First-principles data

V_O with added F near the a-Al<sub>2</sub>O<sub>3</sub>/a-InGaZnO<sub>4</sub> interface, 2.0 Å into the a-Al<sub>2</sub>O<sub>3</sub> from interface 1 by HISS (remark: one site in one model; not checked against measurements) → energy required to remove the F atom to a free neutral atom at fixed defect charge +1 7.10 eV
substitutional N on the O site plus added F near the a-SiO<sub>2</sub>/a-InGaZnO<sub>4</sub> heterointerface (interface model 2), 1.5 Å into the a-InGaZnO<sub>4</sub> from interface 1 by HSE06 hybrid DFT (remark: one site in one model; an unsure charge correction; includes a wider rearrangement of the stack; not checked against measurements) → energy required to remove the F atom to a free neutral atom at fixed defect charge +3 3.66 eV
Ga dangling bond (backed by three N) with added F near the interface of Al2O3 on Al0.25Ga0.75N(0001), Ga-face Al<sub>0.25</sub>Ga<sub>0.75</sub>N(0001)/Al<sub>2</sub>O<sub>3</sub>, interface no. 1, 0.8 Å on the Al<sub>0.25</sub>Ga<sub>0.75</sub>N side by r2SCAN meta-GGA (remark: one site in one model; the site was built around H, so may be tight; a lower structure may be missing; the passivant also bonds to other atoms; not checked against measurements) → energy required to remove the F atom to a free neutral atom at fixed defect charge 0 5.65 eV, binding energy with respect to free atomic fluorine (positive if favorable) for a Fermi level at the Al<sub>0.25</sub>Ga<sub>0.75</sub>N valence band edge 3.35 eV, energy gain on capture of a neutral F atom from vacuum (Fermi level at the centre of the Al<sub>0.25</sub>Ga<sub>0.75</sub>N gap, positive if exothermic) 4.80 eV, E<sub>bind</sub>(F) (isolated-atom reference, exothermic positive, E<sub>F</sub> = E<sub>CBM</sub> of Al<sub>0.25</sub>Ga<sub>0.75</sub>N) 5.58 eV
a Si dangling bond (backed by three O) with added F near the interface of SiO2 on Si(001) (model 4), 3.3 Å into the amorphous SiO2 from interface 1 by HSE06 hybrid DFT (remark: one site in one model; its depth differs with its charge; the site was built around H, so may be tight; a lower structure may be missing; not checked against measurements) → binding energy E<sub>b</sub> with respect to a free F atom (E<sub>F</sub> at the Si VBM, E<sub>b</sub> > 0 if bound) 6.08 eV, binding energy E<sub>b</sub> with respect to a free F atom (E<sub>F</sub> at Si mid-gap, E<sub>b</sub> > 0 if bound) 6.64 eV
V_O with added F near the a-Al<sub>2</sub>O<sub>3</sub>/a-InGaZn<sub>4</sub>O<sub>7</sub> interface, 2.2 Å into the a-InGaZn<sub>4</sub>O<sub>7</sub> from interface 1 by HISS (remark: one site in one model; not checked against measurements) → energy required to remove the F atom to a free neutral atom at fixed defect charge +1 6.34 eV, F binding energy with E<sub>F</sub> at the conduction band edge of a-InGaZn<sub>4</sub>O<sub>7</sub> (free-atom reference, positive = bound) 5.20 eV
V_O with added F near the a-HfO<sub>2</sub>/a-InGa<sub>3</sub>Zn<sub>2</sub>O<sub>8</sub> interface, 0.7 Å into the a-InGa<sub>3</sub>Zn<sub>2</sub>O<sub>8</sub> from interface 2 by r2SCAN meta-GGA (remark: one site in one model; a lower structure may be missing; not checked against measurements) → binding energy of F relative to a free F atom (positive if bound), Fermi level at the VBM of amorphous InGa<sub>3</sub>Zn<sub>2</sub>O<sub>8</sub> 3.50 eV, E<sub>b</sub>(F) at E<sub>F</sub> = midgap of a-InGa<sub>3</sub>Zn<sub>2</sub>O<sub>8</sub> (vs. free F atom, E<sub>b</sub> > 0 means bound) 4.36 eV, F binding energy with E<sub>F</sub> at the conduction band edge of a-InGa<sub>3</sub>Zn<sub>2</sub>O<sub>8</sub> (free-atom reference, positive = bound) 5.21 eV
V_O with added F near the a-Al<sub>2</sub>O<sub>3</sub>/a-In<sub>3</sub>GaZn<sub>2</sub>O<sub>8</sub> interface, 0.4 Å into the a-In<sub>3</sub>GaZn<sub>2</sub>O<sub>8</sub> from interface 1 by r2SCAN meta-GGA (remark: one site in one model; a lower structure may be missing; not checked against measurements) → binding energy of F relative to a free F atom (positive if bound), Fermi level at the VBM of amorphous In<sub>3</sub>GaZn<sub>2</sub>O<sub>8</sub> 3.45 eV, E<sub>b</sub>(F) at E<sub>F</sub> = midgap of a-In<sub>3</sub>GaZn<sub>2</sub>O<sub>8</sub> (vs. free F atom, E<sub>b</sub> > 0 means bound) 4.04 eV, F binding energy with E<sub>F</sub> at the conduction band edge of a-In<sub>3</sub>GaZn<sub>2</sub>O<sub>8</sub> (free-atom reference, positive = bound) 4.63 eV
O vacancy with added F near the interface of La-doped HfO2/SiO2 on Si(001), 0.2 Å into the amorphous HfO2 from interface 2, the first interface of SiO2 with HfO2 by r2SCAN meta-GGA (remark: one site in one model; includes a wider rearrangement of the stack; a lower structure may be missing; not checked against measurements) → binding energy E<sub>b</sub> with respect to a free F atom (E<sub>F</sub> at the Si VBM, E<sub>b</sub> > 0 if bound) 4.65 eV, binding energy E<sub>b</sub> with respect to a free F atom (E<sub>F</sub> at Si mid-gap, E<sub>b</sub> > 0 if bound) 5.03 eV, F binding energy with respect to the isolated atom, Fermi energy at the conduction-band edge of Si (positive if binding is favourable) 5.41 eV
O vacancy with added F near the interface of amorphous Al2O3 on β-Ga2O3(-201), 1.1 Å into the a-Al<sub>2</sub>O<sub>3</sub> from interface 1 by HSE06 hybrid DFT (remark: one site in one model; not checked against measurements) → energy required to remove the F atom to a free neutral atom at fixed defect charge +1 7.17 eV, binding energy (positive if bound) relative to a free F atom (Fermi level at the CBM of β-Ga2O3) 6.29 eV
V_O with added F near the a-HfO<sub>2</sub>/a-In<sub>3</sub>GaZn<sub>2</sub>O<sub>8</sub> interface, 2.9 Å into the a-In<sub>3</sub>GaZn<sub>2</sub>O<sub>8</sub> from interface 1 by HSE06 hybrid DFT (remark: one site in one model; not checked against measurements) → energy required to remove the F atom to a free neutral atom at fixed defect charge +1 5.33 eV
Si_db + F (site back-bonded to three Si) near the interface of a HfO<sub>2</sub> film on a Si(001) substrate, 0.7 Å from the bottom HfO<sub>2</sub>/Si(001) interface (interface 2), on the Si side by HISS (remark: one site in one model; the site was built around H, so may be tight; a lower structure may be missing; the passivant also bonds to other atoms; not checked against measurements) → energy required to remove the F atom to a free neutral atom at fixed defect charge 0 6.21 eV, binding energy E<sub>b</sub> with respect to a free F atom (E<sub>F</sub> at the Si VBM, E<sub>b</sub> > 0 if bound) 6.17 eV, binding energy E<sub>b</sub> with respect to a free F atom (E<sub>F</sub> at Si mid-gap, E<sub>b</sub> > 0 if bound) 5.81 eV, F binding energy with respect to the isolated atom, Fermi energy at the conduction-band edge of Si (positive if binding is favourable) 5.10 eV